First-principles data

Formula  Symmetry  Functional  Remark  Formation energy [eV/atom]
Ag2CdSiS2Se2  Fmm2  r²SCAN  -  -0.5
ZnSnSbBi  R3m  r²SCAN  -  0.0
Mg₅Sc₃  #139  GGA-PBEsol  -  0.0
InGaNAs  #6  TM  doubtful: it includes the strain energy of another functional's geometry  0.0
MgNbI4  R-3m  DFT-LDA  doubtful: it includes the strain energy of another functional's geometry  -0.9
Sr₂Ca  #166  GGA-PBEsol  -  0.0
Rb₂LiIrCl₆  #87  optB88-vdW  doubtful: it includes the strain energy of another functional's geometry  -1.6
Pb2ScNbO6  R-3  DFT-LDA  doubtful: it includes the strain energy of another functional's geometry  -2.6
Ag7Sn  Fm-3m  DFT-LDA  -  0.0
Rb₂NaP  #194  DFT-LDA  -  -0.3
Ir4Sb4TeSe3  R3  vdW-DF  doubtful: it includes the strain energy of another functional's geometry  -0.2
SrMgZn₂Si₂  #164  BEEF-vdW  -  -0.2
CoIr3Ge4  Pm  PET-OMat-S (machine-learned potential)  -  -0.3
CsLiSnBr₆  #149  r²SCAN  -  -1.4
Ag₂CuVTe₄  #111  WC  doubtful: it includes the strain energy of another functional's geometry  -0.1
orthorhombic LaInO₃  #62  SevenNet-0 (machine-learned potential)  -  -2.6
CaCuP  #194  MS0  -  -0.9
Mg₂Sb₂S₄BrCl  #8  PET-OMAD-S (machine-learned potential)  -  -1.0
Au4Si  Im-3m  DFT-LDA  -  0.0
KSrTlCl₆  #149  DFT-LDA  doubtful: it includes the strain energy of another functional's geometry  -1.7
BaSrLa₄Mg₂O₁₀  #97  GGA-PBEsol  -  -3.1
Ag2HgPbS2Te2  Fmm2  rVV10  -  -0.1
InAsS₃Se  #1  r2SCAN+D3(BJ)  doubtful: it includes the strain energy of another functional's geometry  -0.4
W₅TiN₆  #156  HSE  -  -0.2
MgAuCuSn  #216  GGA-PBEsol  -  -0.2
MgPb₂Zn₂Se₅  #119  PET-MAD-S 1.6 (machine-learned potential)  -  -0.8
Sc₆O  #162  optB88-vdW  -  -0.9
Rb2PdHg2Cl8  C2/m  mBEEF  -  -1.3
Cd₃SSe₂  #36  DFT-LDA  doubtful: it includes the strain energy of another functional's geometry  -0.6
GeSiC₃  #166  SCAN+rVV10  -  0.4
Cu3AsSeS3  R3m  r2SCAN-L  -  -0.2
ordered MgS₀.₂Se₀.₈  #139  TM  -  -1.3